Computed values

## MoP3TaW (space group P-6m2, No. 187), Nb on the Ta site (Nb_Ta) (site 1 of 2), site fraction 1/6
rev-vdW-DF2 results
remark: doubtful: it includes the strain energy of another functional's geometry
ΔE_sub: -0.21 eV

## TiVMoCo (space group P4mm), (110) surface, 4.3 Å film
r²SCAN results
workfunction: 4.35 eV